amorphous Si3N4 with 4.3 NH2 and 4.3 NH per nm², reaction N-H* + Hf(MeCp)2Me(OMe) → N-Hf(MeCp)2Me* + MeOH (Hf(MeCp)2Me(OMe) = methoxo(methyl)bis(methylcyclopentadienyl)hafnium) at a full inhibitor layer of butanal (bound by butanal → C4H8O*; 0.9 per nm²), 1.16 nm² cell, gas at 10 Pa / transition-state theory on rev-vdW-DF2//r2SCAN+rVV10 (remark: not checked against measurements; its edge-sharing tetrahedra may be unusually reactive; one patch of a glass that a learned potential made; the slab has a lower form; with estimated vibrations) / decadic logarithm of the rate coefficient in s⁻¹ for reaction out of the adsorbed state at 250 °C -0.9
Cu(111) (clean surface), reaction Ti(NMe2)4 → Ti(NMe2)3* + NMe2* (Ti(NMe2)4 = tetrakis(dimethylamido)titanium), A = 0.88 nm², P = 10 Pa / transition-state theory on optB88-vdW//r2SCAN+rVV10 (remark: r2SCAN+rVV10 missed its lab check on sticking probabilities; crowded by its periodic images) / decadic logarithm of the rate coefficient in s⁻¹ for reaction out of the adsorbed state at 250 °C 5.8
a-HfO2 slab with 6.7 surface OH per nm², reaction [C5H7O2]* + Ru(EtCp)2 → EtCp* + [C5H7O2]Ru(EtCp)* (Ru(EtCp)2 = bis(ethylcyclopentadienyl)ruthenium) at a full inhibitor layer of acetylacetone (enol) (bound by Hacac + OH* → C5H7O2* + H2O; 3.3 per nm²), less one molecule per cell,, A = 1.19 nm², P = 10 Pa / transition-state theory on HSE06-D3(BJ)//r2SCAN+rVV10 (remark: not checked against measurements; crowded by its periodic images; from a constrained structure, not a true saddle; one patch of a glass that a learned potential made; with estimated vibrations) / decadic logarithm of the rate coefficient in s⁻¹ for reaction out of the adsorbed state at 250 °C -38.9
a-SiO2 slab with 4.1 surface OH per nm², reaction O-[C6H15Si]* + Ru(EtCp)2 → O-Ru(EtCp)* + [C6H15Si]EtCp (Ru(EtCp)2 = bis(ethylcyclopentadienyl)ruthenium) at a full inhibitor layer of butyl(dimethylamino)dimethylsilane (bound by SiMe2(nBu)(NMe2) + H* → SiC6H15* + C2H7N; 2.1 per nm²), less one molecule per cell,, A = 1.45 nm², P = 10 Pa / transition-state theory on HSE06-D3(BJ)//r2SCAN+rVV10 (remark: not checked against measurements; a higher saddle may lie on the way; from a constrained structure, not a true saddle; one patch of a glass that a learned potential made; the slab has a lower form; with estimated vibrations) / decadic logarithm of the rate coefficient in s⁻¹ for reaction out of the adsorbed state at 250 °C -29.7
bare C54-TiSi2(001), reaction [C5H4N]* + Ru(tmm)(CO)3 → [C5H4N]Ru(tmm)(CO)2* + CO (Ru(tmm)(CO)3 = tricarbonyl(trimethylenemethane)ruthenium) at a full inhibitor layer of pyridine (bound by pyridine → C5H4N* + H*; 3.8 per nm²), 1.57 nm² cell, gas at 10 Pa / transition-state theory on rev-vdW-DF2//r2SCAN+rVV10 (remark: not checked against measurements; from a constrained structure, not a true saddle; the slab has a lower form; with estimated vibrations) / decadic logarithm of the rate coefficient in s⁻¹ for reaction out of the adsorbed state at 250 °C -28.2
bare Ru(0001), reaction [C4H7O2]* + HfCp(NMe2)3 → NMe2* + [C4H7O2]Hf(C5H5)(NMe2)2* (HfCp(NMe2)3 = (cyclopentadienyl)tris(dimethylamido)hafnium) at a full inhibitor layer of butanoic acid (bound by nPrCOOH → C4H7O2* + ½ H2; 6.3 per nm²), less one molecule per cell,, 1.57 nm² cell, gas at 10 Pa / transition-state theory on optB88-vdW//r2SCAN+rVV10 (remark: not checked against measurements; a structure isn't fully relaxed; a surface atom is drawn up, over an unknown barrier; from a constrained structure, not a true saddle; its electronic state is in doubt; with estimated vibrations) / decadic logarithm of the rate coefficient in s⁻¹ for reaction out of the adsorbed state at 250 °C -54.1
hydroxylated m-ZrO2(-111) with 4.5 bridging OH/nm², reaction Ru(tmm)(CO)3 → Ru(tmm)(CO)2* + CO (Ru(tmm)(CO)3 = tricarbonyl(trimethylenemethane)ruthenium) at a full inhibitor layer of butylphosphonic acid (bound by BuPO3H2 + OH* → PC4H10O3* + H2O; 4.5 per nm²), A = 1.33 nm², P = 10 Pa / transition-state theory on optB88-vdW//r2SCAN+rVV10 (remark: not checked against measurements; a surface atom is drawn up, over an unknown barrier; from a constrained structure, not a true saddle; the reference layer relaxed to a lower form; with estimated vibrations) / decadic logarithm of the rate coefficient in s⁻¹ for reaction out of the adsorbed state at 250 °C -72.3
W(110) (clean surface), reaction [C2H3O2]* + Ta(NMe2)5 → NMe2* + [C2H3O2]Ta(NMe2)4* (Ta(NMe2)5 = pentakis(dimethylamido)tantalum) at a full inhibitor layer of acetic acid (bound by AcOH → C2H3O2* + ½ H2; 7.4 per nm²), less one molecule per cell,, A = 1.48 nm², P = 10 Pa / transition-state theory on rev-vdW-DF2//r2SCAN+rVV10 (remark: not checked against measurements; from a constrained structure, not a true saddle; with estimated vibrations) / decadic logarithm of the rate coefficient in s⁻¹ for reaction out of the adsorbed state at 250 °C -69.5